Computed values

Formula; Symmetry; System; Theory; Result
Al6VY; Cmcm; 100% unlike-species pairs, Amm2 ordering; PET-OMAD-S (machine-learned potential); "transverse speed of sound in a polycrystal 4.062 km/s; elastic Debye temperature 523.8 K"
Cd3Mg3S5Te; P3m1; applied [0001]–[1-100] shear of +4.5%; MACE-MPA-0+D3(BJ) (machine-learned potential); "energy relative to the unstrained cell 1.024 meV/atom; shear stress 0.241 GPa"
Al4AuPt; Cccm; -; PBEsol; "density 8.354 g/cm³; mean distance to the nearest neighbour 2.638 Å; lattice constant a 5.240 Å; lattice constant b 8.710 Å; lattice constant c 8.710 Å; mean distance from the Pt site to its 10 nearest neighbours 2.642 Å"
scandium orthoniobate; Cmmm; applied [001]–[100] shear of +6.75%; PBE; "hole mass (harmonic mean over directions) 2.261 m_e; energy relative to the unstrained cell 20.66 meV/atom; shear stress 8.087 GPa"